DFT results

## PtSn3SiO4 (R3m)
r²SCAN+rVV10 results
V/N: 15.3 Å³/atom

## BiF4 (P4/nbm)
r²SCAN+rVV10 results
formation energy: -2.16 eV/atom